First-principles data

Task: estimate the DFT (r2SCAN) result for helium trapped by the ruthenium vacancy in Ru$_2$Al$_3$ [I4/mmm, No. 139] (He next to 9 Al and 5 Ru).
Answer: lowest of the three local vibrational mode energies of He (host atoms fixed) 48 meV, He vibrational energy ħω (middle of three modes, frozen host lattice) 61 meV and highest vibrational mode energy ħω of He (host atoms fixed) 61 meV